DFT results

| Crystal | Space group | Case | Functional | Remark | Result |
|---|---|---|---|---|---|
| gaseous ScCp3 | - | name: tris(cyclopentadienyl)scandium | ωB97M-V without VV10//ωB97X-D3(BJ) | - | permanent dipole moment 0.01 D |
| 4H-SiC | - | (Cl_C + Va_Si) complex, 4H polytype, charge 0, spin 1/2, on the hexagonal site of C and the quasi-cubic site of Si, about C1 symmetry, nucleus: Cl with 3 Si at 2.26 to 2.28 Å, part of the defect, 3.02 Å from the atom with the most spin | PBEsol on HSE06 geometries | - | ³⁵Cl quadrupole coupling constant 15.9 MHz; Voronoi spin population of the atom 0.014 electrons |
| alpha-cristobalite SiO2 (101) surface, single silanol coverage 4.9 /nm² | - | reaction Hf-O-H* + Sn(NMe2)4 → Hf-O-Sn(NMe2)3* + HNMe2 (next cycle's ligand exchange; following O-H* + HfCl4 → O-HfCl3* + HCl and then O-HfCl3* + H2O → O-HfCl2(OH)* + HCl and then O-HfCl2(OH)* + H2O → O-HfCl(OH)2* + HCl and then O-HfCl(OH)2* + H2O → O-Hf(OH)3* + HCl; the grafted Hf is bonded to one O and one OH of the surface), 1.63 nm² cell | transition-state theory on ωB97M-V//r²SCAN+rVV10 | r2SCAN+rVV10 missed its lab check on barriers; the products lie above the transition state | lg(k/s⁻¹), adsorbed state → TS, at 100 °C 11.5; lg(k/s⁻¹), adsorbed state → TS, at 200 °C 11.8; lg(k/s⁻¹), adsorbed state → TS, at 300 °C 12.0; lg(k/s⁻¹), adsorbed state → TS, at 400 °C 12.1 |
| decomposition of surface-bound Ru(CH3C(O)CHC(CH2)O)(acac) to adsorbed ruthenium mono(acetylacetonate) and adsorbed CH3C(O)CHC(CH2)O on the ruthenium (10-11) surface | - | acac: acetylacetonate | rev-vdW-DF2 | - | ruthenium-oxygen distance in the activated complex (bond being broken) 2.93 Å; modulus of the imaginary harmonic frequency of the transition structure on a rigid slab 95 1/cm; transition-state net Bader charge of the adsorbate -1.39 e; E_ZPE(TS) − E_ZPE(IS) -0.10 eV |
| gaseous OsS3 | - | name: osmium trisulfide | binary-encounter-Bethe (BEB) theory on Hartree-Fock orbitals with an ωB97M-V threshold | not checked against measurements; Hartree-Fock's electronic state may differ from DFT's | Maxwellian-averaged ionization rate coefficient at an electron temperature of 2 eV 4.6e-16 m³/s; Maxwellian-averaged ionization rate coefficient at an electron temperature of 3 eV 3.8e-15 m³/s; Maxwellian-averaged ionization rate coefficient at an electron temperature of 5 eV 2.4e-14 m³/s; Maxwellian-averaged ionization rate coefficient at an electron temperature of 10 eV 1.1e-13 m³/s |
| aqueous silicon oxynitride etch step in which water breaks the Si-O bond of the model cluster Si(NH2)3-OSiH3 with the help of H3PO4 | - | 3 further explicit waters, etchant at 1 mol/L, associative path | PBE0-D3(BJ)/SMD//B3LYP-D4 | this method missed its lab check; in ωB97M-V/SMD it lies below a neighboring minimum, so is no barrier from that side | G(TS3, 2 H transfers) − ΣG(isolated reactants) at 25 °C -11.4 kJ mol⁻¹; Gibbs free energy change at 25 °C from the separated reactants to transition state 4 (H-transfer step) -56.9 kJ mol⁻¹ |
| gas-phase dissociative ionization e⁻ + AlMe(hfac) → AlMe⁺ + hfac + 2 e⁻ | - | hfac: hexafluoroacetylacetonato | r²SCAN-D4//ωB97X-D3(BJ) | not checked against measurements | thermodynamic energy threshold E_thr at 0 K 13.05 eV |
| amorphous Si3N4 with NH2 and NH surface densities of 4.3 and 4.3 nm⁻² | - | etch step (*N)SiF3 + H2O(g) → *NH + SiF3(OH)(g) (H2O breaking the last Si-N back bond; once the site has reacted with 2 HF; the site also has a dative bond to *NH2), at the Si that starts bonded to F at 1.61, F at 1.61, F at 1.63, N at 1.73 and N at 2.15 Å, whose 1.73 Å bond breaks, 1.16 nm² cell | HSE06-D3(BJ)//r²SCAN+rVV10 | one patch of a glass that a learned potential made; one site of one small amorphous model; the surface is metastable, as it has a lower form | calculated energy gap Eg of the thin slab with its surface states prior to the reaction 4.64 eV; position of the slab's highest filled level prior to reaction, with the vacuum level set to zero -5.59 eV; E_LUMO − E_vac of the slab before reaction -0.95 eV; calculated energy gap Eg of the thin slab with its surface states at the transition state 4.60 eV |
| amorphous phase of In-Ga-Zn-O with 2:1:2 cation stoichiometry | - | O atom (bonded to 2 In, 1 Ga and 1 Zn at 1.88 to 2.29 Å), defect-free, quenched sample 4 | r²SCAN with semicore states | such values missed their lab check; a learned potential made the glass | ¹⁷O QCC (C_Q) 2.33 MHz |
| InN | - | Al_In, neutral, 1e20 defects/cm³, 300 K, relaxation-time approximation | HSE06 (partly with r²SCAN force constants) + T-matrix and Boltzmann transport | the same calculation in r2SCAN missed its lab check | phonon frequency f_50 at 50% of the accumulated κph 1.7 THz; phonon mean free path at 50% cumulative thermal conductivity 460 nm |
| second intermediate in the aqueous cleavage of the Si-N bond of Si(OH)3-N(SiH3)2 (a cluster model of silicon nitride) by NH2OH (by its O) | - | 3 further explicit waters, etchant at 1 mol/L, associative path; at this point: adduct | B3LYP-D4/C-PCM | - | distance between the central Si and the leaving N 2.104 Å |
| Au single atom on pristine GaS monolayer, free-standing | - | - | rev-vdW-DF2 on r²SCAN+rVV10 geometries | not checked against measurements | out-of-plane migration barrier through the layer, starting at the deepest site 1.69 eV |
| Si0.5Ge0.5(100) fully covered by OH–Si–Ge–H dimers, with the adsorbates on alternating sides of the row | - | etch step (*Ge)2(*GeH)Si(OH) + HCl(g) → (*Ge)2(*GeH)SiCl + H2O(g) (HCl replacing OH), at the Si that starts bonded to O at 1.66, Ge at 2.39, Ge at 2.39 and Ge at 2.46 Å, whose 1.66 Å bond breaks, 1.22 nm² cell | r²SCAN+rVV10 | one random arrangement of the alloy | Si-Cl distance at the transition state (a bond that the reaction forms) 2.52 Å; O-H distance at the transition state (a bond that the reaction forms) 0.99 Å; chlorine–hydrogen separation in the transition state for the bond that breaks 2.09 Å; silicon–oxygen separation in the transition state for the bond that breaks 1.93 Å |
| elementary step C2* → 2C* on CoSi2(110) terminated by both Co and Si | - | - | r²SCAN+rVV10//rev-vdW-DF2 | not checked against measurements | reaction energy with each species adsorbed separately 0.49 eV |
| amorphous phase of In-Ga-Zn-O with 1:1:2 cation stoichiometry | - | O atom (bonded to 2 In and 2 Zn; 3.74 Å from the defect) at an O vacancy holding two H (charge 0; as two H on metals; the missing O was bonded to 3 In and 1 Zn; nearest metals In at 2.1 Å, Zn at 2.3 Å, In at 2.5 Å, In at 2.6 Å and Zn at 3.4 Å) | r2SCAN | not checked against measurements; a learned potential made the glass; includes a lasting rearrangement of the glass; with the core hole its sign may differ | initial-state O 1s core-level binding energy shift relative to the O average in the defect-free film 0.44 eV; initial-state O 1s core-level binding energy shift relative to the same atom in the defect-free structure 0.18 eV |
| thermal ALD of Rh on Rh(111) using CpRh(butadiene) followed by CH3CH2I and then H2 | - | doses: 10 Pa for 2 s then 100 Pa for 10 s then 100 Pa for 10 s, with 5 s purges | a mean-field microkinetic model on optB88-vdW//rev-vdW-DF2 (worse than guessing on published processes) | this model missed its lab check; the precursor already loosens a ligand as it lands; the model has no sink for the precursor's carbon, so any that stays limits growth | ALD window lower temperature limit, 50–400 °C scan 325 °C |
| ZnTe | F-43m | Ga on Zn's site at the coherent twin boundary on (111), a rotation twin, charge +1 | HSE06 on r²SCAN geometries | not checked against measurements | dopant segregation energy at the site closest to the fault plane, taken from the side of the polar fault with the lower dopant energy, negative values meaning segregation is favored 0.002 eV |
| gaseous AsS2 | - | name: arsenic disulfide | ωB97X-D3(BJ) | - | distance from central As to ligand S 2.023 Å; sulfur–arsenic–sulfur angle 128 deg |
| rearranged configuration of F-bearing a-HfO2 after F-for-O substitution (3.3 O nm⁻², 2 F per O) | - | reaction O(surface) + 2 HF(g) → 2 F(surface) + H2O(g), 1.20 nm² cell | RPBE//r²SCAN+rVV10 | not checked against measurements; a rebuilt layer, which a real surface needn't reach; one patch of a glass that a learned potential made; the slab may be too thin | coverage-averaged reaction energy, 0 → this coverage -1.21 eV; mean ΔE_rxn from 2.5 nm⁻² up to this coverage -0.96 eV |
| Si(100)-(2×1), with one Cl on each dimer atom | - | surface Cl atom (bonded to Si; 0.2 Å below the adsorbate-free surface's top heavy atom) beside reacted Zr(NMe2)4 (split into C6H18ClN3Zr (with Cl from the slab, with no bond to the surface) and C2H6N (on Si)), coverage 0.85 per nm² | HSE06 ΔSCF on r²SCAN+rVV10 geometries | its lab check passed, but had no case like this; other products may be lower | binding energy Eb of the chlorine 2p3/2 level with respect to the vacuum level of the surface without adsorbates (calibrated to one measured line) 204.54 eV |
| rhombohedral Sb2Te3 | R-3m, rhombohedral | Ru_i | r²SCAN+rVV10 with HSE06 band edges | an unsure finite-size correction; a lower state may be missing; spin-orbit coupling matters here, and is left out; less sure for a partly filled d or f shell; a charge may not be stable; this method missed its lab check | (+/2-) CTL above the VBM 0.20 eV; (+/2-) CTL below the CBM 0.23 eV |
| P21/c HfO2 with 12.5% of the cations replaced by Er, charge-balanced by O vacancies at 3.12% site concentration | - | stress-free, one quasi-random Hf28Er4O62 cell | HSE06 | not checked against measurements | one third of the trace of the optical dielectric tensor 4.16 |
| N_O defect in melt-quenched amorphous InGaZnO4 (quench rate: 270 K/ps) | - | at an O site originally bonded to Zn at 1.93 Å, In at 2.06 Å, In at 2.13 Å | DD-PBE0 | a learned potential made the glass; not checked against measurements, and a related check on crystals missed; one site in one model | O-vacancy filling reaction energy vs. ½N2 (q_empty = 0, q_filled = -1, EF at CBM, favorable below zero) 1.09 eV; O-vacancy filling reaction energy vs. ½N2 (q_empty = +2, q_filled = -1, EF at CBM, favorable below zero) 0.49 eV |
| the gas-phase addition WOF4 + SiH2Cl2 → W(SiH2ClO)ClF4 | - | - | r²SCAN-D4//ωB97X-D3(BJ) | not checked against measurements | enthalpy of activation at 298 K (singlet pathway, from separated reactants) 64.3 kJ mol⁻¹ |